Calculated properties

AlTaC2 (P63mc) / DFT-PBEsol / volume: 12.9 Å³ per atom
rhombohedral SbFeO3 (R3c), -0.5% (0001) biaxial strain / DFT-PBEsol / largest spin moment on one atom: 3.435 μB / energy relative to the unstrained cell: 0.537 meV/atom / mean in-plane stress, positive in tension: -1.291 GPa
C15 Zn2Mg (Fd-3m), relaxed from the R32 structure / DFT-PBEsol (remark: doubtful) / energy relative to the P63/mmc structure: 1.04 meV/atom
hexagonal MoSeTe (P-6m2) / PET-OMat-S+D3(BJ) (machine-learned potential) / bulk modulus: 55 GPa
WMoSSe3 (P3m1), +1.5% biaxial strain in the (0001) plane / PBE+D3(BJ) / volume: 19.6 Å³ per atom
orthorhombic WSnO5 (Amm2), +1% (010) biaxial strain / DFT-PBEsol / volume: 14.2 Å³ per atom
orthorhombic AgSb2Au (Cmmm) / MS2 / density of states within about 0.2 eV of the Fermi level: 0.389 states/eV per atom / mean Fermi velocity: 12.29 10⁵ m/s
orthorhombic ZrGeSi2O8 (Cmm2) / rigid-ion Morse (force field) (remark: without LO-TO splitting) / highest zone-center phonon frequency: 1025 cm⁻¹